Calculated properties

Within transition-state theory with Eckart tunneling on PBE0-D3(BJ)//ωB97X-D3(BJ), the gas-phase protolysis SiH2Cl2 + CH3SH → SiHCl2SCH3 + H2 (remark: the same calculation in ωB97M-V missed its lab check on rates) is found to have a decadic logarithm of the reaction rate constant in cm³ per molecule per second at 100 °C in the high-pressure limit of -35.2, a decadic logarithm of the reaction rate constant in cm³ per molecule per second at 200 °C in the high-pressure limit of -30.9, a decadic logarithm of the reaction rate constant in cm³ per molecule per second at 300 °C in the high-pressure limit of -28.0 and a decadic logarithm of the reaction rate constant in cm³ per molecule per second at 400 °C in the high-pressure limit of -26.0.

Within PBEsol on rescaled r²SCAN geometries, interstitial P in Mo3Si (Pm-3n) (another low site, P next to 5 Mo and 2 Si, host Mo displaced off the lattice sites, 1.22 Å from the nearest ideal Mo site) (remark: not checked against measurements) is found to have a site energy relative to the r2SCAN minimum, P surrounded by 1 Si and 3 Mo with displaced host Si, ZPE-uncorrected of -0.01 eV.

Mn ad-cluster of 3 atoms on Si(111) with full H termination, one H to each top Si atom (lowest-energy structure found, surface reactions included) was studied in DFT (PBEsol) (remark: the same calculation in r2SCAN+rVV10 missed its lab check; it reacts with the surface, and a lower structure may well be missing; its magnetic state differs between methods), where its Eb/n relative to isolated gas-phase atoms (positive = bound) equals 2.78 eV.

Within r2SCAN meta-GGA, an O atom (bonded to 3 In and 1 Zn; 3.10 Å from the defect) at an O vacancy holding one H (charge -1; as H on metal; the missing O was bonded to 2 In, 1 Ga and 1 Zn; nearest metals Ga at 1.8 Å, In at 2.1 Å, In at 2.2 Å, Zn at 2.2 Å and In at 3.5 Å) in amorphous In-Ga-Zn oxide (In:Ga:Zn = 5:1:3) (remark: such values missed their lab check; a learned potential made the glass; it may ionize in a larger cell; metals trap two of the electrons, and in HSE06 such forms are almost never as stable as charge +1) is found to have a ¹⁷O NMR quadrupolar coupling parameter C_Q of -1.66 MHz and an EFG asymmetry parameter η of 0.77.

Within HSE06 ΔSCF on r²SCAN+rVV10 geometries, an N atom (in a molecule with no bond to the surface; bonded to H and 2 Si) of intact adsorbed SiMe3(NHSiMe3) on bare MgO(100) (coverage 0.71 per nm²) (remark: its lab check passed, but had no case like this) is found to have a N 1s core ionization energy (relative to the vacuum level of the surface with no adsorbate, calibrated using one experimental peak) of 402.70 eV.

Within ωB97X-D3(BJ), the gas-phase ligand exchange Ti(N(CH3)2)3Cp + Zn(C2H5)2 → Ti(N(CH3)2)2(C2H5)Cp + Zn(N(CH3)2)(C2H5) is found to have a ΔS‡ at 298 K and 1 bar, singlet, vs. separated reactants of -230.3 J/(mol K) and a zero-point part of the transition-state enthalpy, singlet route, relative to infinitely separated reactants of 5.3 kJ/mol.

Within HSE06 ΔSCF on r²SCAN+rVV10 geometries, a C atom (in a molecule with no bond to the surface; bonded to 3 H and C) of intact adsorbed butanal on hydroxylated α-Al₂O₃(0001) termination with 15.3 μ-OH/nm² (at a coverage of 0.73/nm²) is found to have a C 1s core ionization energy (relative to the vacuum level of the surface with no adsorbate, calibrated using one experimental peak) of 289.83 eV.

[MoO(C₃H₂O₄)(OH)(H₂O)₂] in aqueous solution (distorted octahedral, doublet, ligand bound by 2 carboxyl O; ligand, in any protonation state: malonate) was studied in B3LYP-D4/C-PCM with no outer waters, where its minimum Mo–O_carboxyl bond distance equals 1.993 Å, its maximum bond length d(Mo–O) to the ligand's carboxyl oxygen equals 2.037 Å, its d(Mo–O_oxo) equals 1.675 Å, its bond distance between molybdenum and the hydroxyl oxygen equals 1.929 Å, its shortest Mo–OH2 bond length equals 2.155 Å and its longest Mo–OH2 bond length equals 2.379 Å.

Within r²SCAN ΔSCF on HSE06 geometries, a Si atom (bonded to 2 O at 1.59 to 1.92 Å and 2 C at 1.86 to 1.87 Å; 1.9 Å from the defect's centre; 0.6 Å into the 4H-SiC from the interface at the Si face (0001) of 4H-SiC) at a C vacancy (charge +2; 1.3 Å into the 4H-SiC from the interface at the Si face (0001) of 4H-SiC) in a stack of SiO₂ on the basal planes of 4H-SiC (remark: atoms' shifts narrowly missed their lab check; one small model of the interface; atoms move off their sites; the frozen core made Si's shifts 12% too large in test molecules) is found to have an EB(Si 2p) − ⟨EB⟩(Si 2p inside defect-free 4H-SiC) of 2.66 eV.

Within DD-r²SCAN, As on Si's site next to vanadium (V, which isn't a vacancy) on Si's site in 4H-SiC (P63mc) (in its lowest form at each charge) (remark: the pair may not be bound; not checked against measurements) is found to have a ΔV_rel (q = +2, EF = EV) of 4.1 Å^3, a relaxation volume in charge state +2 with the Fermi level at the conduction band minimum of 5.0 Å^3, a dE_f/dε_∥ ((001) biaxial strain, tension positive, charge state +2, EF = E_VBM) of -196 meV/%, a lowest slope of formation energy vs. tensile strain among defect orientations, uniaxial stress along [100], charge +2, Fermi level at the valence band maximum of -79 meV/% and a max ∂E_form/∂ε for [100] uniaxial stress, tension positive, maximum taken over orientations, charge state q = +2, εF = VBM of -78 meV/%.

the reaction Sc(Me-amd)Cp2* → Sc(Me-amd)(Cp)* + (Cp)* on Al/Sc-terminated Al3Sc(111) precovered with 6.9 H per nm² (2.03 nm² cell, Me-amd: N,N'-dimethylacetamidinate) was studied in rev-vdW-DF2 (remark: this method missed its lab check on clean surfaces' barriers; the search may have missed a lower arrangement of the layer; the barrier may be far too high, as the top wasn't joined to the reactant; any barrier to entering the layer is left out; no saddle, as the path falls straight to the products), where its highest energy on the proposed pathway, relative to the vapor-phase reactant equals -0.27 eV.

an O vacancy with added F near the interface of Al2O3 on As-terminated In0.5Ga0.5As(001) (2.8 Å into the amorphous Al2O3 from interface 1, the upper As-terminated (001) face of In0.5Ga0.5As against Al2O3) was studied in HSE06 hybrid DFT (remark: one site in one model; not checked against measurements), where its final-minus-initial energy of the passivation reaction, exchanging atoms with molecular F₂, at EF = Ev + Eg/2 of In₀.₅Ga₀.₅As equals -5.11 eV and its passivation ΔE (exothermic negative) for reaction with HF giving off 1/2 H₂, Fermi level at gap center of In₀.₅Ga₀.₅As equals -2.20 eV.

surface-bound Si(CH₃)₃(N(C(CH₃)(NCH₃))(CH₃)) on a (111)-oriented nickel substrate was studied in RPBE//rev-vdW-DF2 (remark: the same calculation in rev-vdW-DF2 missed its lab check), where its adsorption energy E_ads (negative = bound) equals 1.08 eV and its energy of formation from CH₄(g), NH₃(g), SiH₄(g) and H₂(g) equals 7.49 eV.

acetic acid adsorbed on α-quartz SiO2(0001) with 9.7 F per nm² (molecular adsorbate, areal density 0.70 nm⁻²) was studied in r²SCAN+rVV10, where its deformation energy of the surface equals 0.18 eV, its molecular deformation energy on adsorption equals 0.01 eV, its interaction term of the adsorption energy, with adsorbate and surface in their deformed geometries equals -0.65 eV and its ΔEc,nl on adsorption (nonlocal dispersion term) equals -0.18 eV.

Within transition-state theory on ωB97M-V//r²SCAN+rVV10, the reaction O-H* + ZrCp(NMe2)3 → O-Zr(C5H5)(NMe2)2* + HNMe2 (first ligand exchange) on hydroxylated monoclinic ZrO₂(-111) with 2.3 terminal OH, 2.3 bridging OH and 2.3 H₂O per nm² (1.33 nm² supercell) (remark: r2SCAN+rVV10 missed its lab check on barriers; a lower path may exist) is found to have a log10 k (s⁻¹) for barrier crossing from the adsorbed state, 100 °C of 11.0, a log10 k (s⁻¹) for barrier crossing from the adsorbed state, 200 °C of 11.5, a log10 k (s⁻¹) for barrier crossing from the adsorbed state, 300 °C of 11.8 and a log10 k (s⁻¹) for barrier crossing from the adsorbed state, 400 °C of 12.1.

Within r2SCAN meta-GGA, a free-standing (001) slab, 1.17 nm thick, of tantalum arsenide (#109) (8 at. layers, dissimilar faces, top Ta-term. with ordered O(ads), 8.4 at./nm², T = 300 K, I ∥ lower-conductance in-plane <100>, atomic-sphere-projected) is found to have a layer-resolved ballistic conductance fraction (layer 6 from the top, As plane) of 2.1 %, a layer-resolved ballistic conductance fraction (layer 7 from the top, Ta plane) of 10.0 % and a layer-resolved ballistic conductance fraction (layer 8 from the top, As plane) of 12.5 %.

Within r²SCAN+rVV10//rev-vdW-DF2, the reaction Ni(dmap)2* → Ni(dmap)* + dmap* on Al/Ni-terminated NiAl(110) precovered with 1.2 dmap per nm² (1.64 nm² cell, dmap: 1-dimethylamino-2-propoxide) (remark: the same calculation in rev-vdW-DF2 missed its lab check on clean surfaces' barriers; the layer has a lower arrangement that the search missed; the search may have missed a lower arrangement of the layer; any barrier to entering the layer is left out; DFT didn't follow the whole path) is found to have a transition-state energy referenced to the vapor-phase reactant of -1.84 eV.

Within HSE06 ΔSCF on r²SCAN+rVV10 geometries, a C atom (bonded to 3 H and N; one of 6 alike) of intact adsorbed HfCp(NMe2)3 on pristine (001) facet of m-HfO₂ (at a coverage of 0.95/nm²) (remark: its lab check passed, but had no case like this; the surface is metastable, as it has a lower form; partly dissociated, with a bond stretched by over 18%; a bond of the surface opens) is found to have a C 1s core ionization energy (relative to the vacuum level of the surface with no adsorbate, calibrated using one experimental peak) of 290.51 eV.

Within LC-ωPBE-D3(BJ)/SMD//B3LYP-D4 with no outer waters, the aqueous speciation reaction [Hf(OH)₄(H₂O)₂] + C₆H₆O = [Hf(C₆H₅O)(OH)₃(H₂O)₂] + H₂O (ligand, in any protonation state: phenolate) (remark: not checked against measurements, and ωB97M-V/SMD's mean absolute error on binding constants is 9.3 log units) is found to have a decimal logarithm of the equilibrium constant K at 25 °C of 1.4.

An O atom (bonded to 2 Si at 1.65 to 1.72 Å and 1 Hf at 2.40 Å; 3.5 Å from the defect's centre; 1.5 Å into the amorphous SiO2 from the interface) at interstitial H (charge +1; 0.9 Å into the amorphous SiO2 from the interface) in a stack of non-crystalline HfO₂ layer over a non-crystalline SiO₂ underlayer was studied in r²SCAN ΔSCF on HSE06 geometries (remark: atoms' shifts narrowly missed their lab check; one small model of the interface), where its O 1s BE shift vs. the same atom without the defect equals 0.63 eV.

scandium nitride (#225) (under uniaxial tension along [110], all other stress components relaxed) was studied in r2SCAN meta-GGA (remark: past the first instability in r2SCAN), where its lowest vibrational frequency of a small supercell strained 7.5% in tension (rigid translations removed, imaginary shown as negative) equals -1.69 THz, its lowest vibrational frequency of a small supercell strained 10% in tension (rigid translations removed, imaginary shown as negative) equals -4.23 THz, its lowest vibrational frequency of a small supercell strained 15% in tension (rigid translations removed, imaginary shown as negative) equals -6.22 THz and its lowest vibrational frequency of a small supercell strained 22.5% in tension (rigid translations removed, imaginary shown as negative) equals -9.30 THz.

The etch step (*Ge)(*GeH)GeF2 + HF(g) + H2O(g) → (*GeH)GeF3 + *GeH + H2O(g) (HF breaking the Ge-Ge back bond, with H2O as the proton's relay; once the site has reacted with 1 HF) on H/Ge(110) at a coverage of one H on every top-layer Ge atom (cell area 1.36 nm²) was studied in rev-vdW-DF2//r²SCAN+rVV10 (remark: r2SCAN+rVV10 missed its lab check on barriers; a higher saddle may lie on the way; other bonds change too), where its E_act (adsorbed reactants → TS) equals 3.81 eV, its transition-state energy relative to the separated reactants equals 2.86 eV and its energy barrier for the back reaction from the adsorbed product complex equals 2.58 eV.

The Va_O–S_O pair in beta-gallium oxide (at O sites with 3 Ga neighbors (average 1.91 Å) and 4 Ga neighbors (average 2.01 Å), spin moment 1 μB in the +3 charge state and 0 μB in the +2 charge state) was studied in r2SCAN meta-GGA (remark: one charge is never the lowest (negative U); the same atoms are lower as another defect; the pair isn't bound at some charges; one charge would lose its carrier to a band; the host also self-traps holes; from an extrapolated curve; such barriers missed their lab check, and real ones can be far lower), where its Marcus barrier height for hole trapping at the defect with charge +2 equals 0.41 eV.

Within a mean-field microkinetic model on r²SCAN+rVV10//rev-vdW-DF2 (worse than guessing on published processes), thermal ALD of Ni2Al3 on Al-terminated Ni2Al3(10-11) from Ni(CH2CHCH2)Cp, then AlH3(N(CH3)3) (doses: 10 Pa for 2 s then 100 Pa for 10 s, with 5 s purges) (remark: this model missed its lab check; growth from the precursor alone may be false; the model has no sink for the precursor's carbon, so any that stays limits growth; some by-products' volatility is assumed; the cycles deposit an excess of the co-reactant's metal, with solid C favoured; the co-reactant alone keeps depositing its own metal) is found to have a net GPC (Al, 200 °C) of 25000 atoms/nm² and a net GPC (Ni, 200 °C) of 0.00 atoms/nm².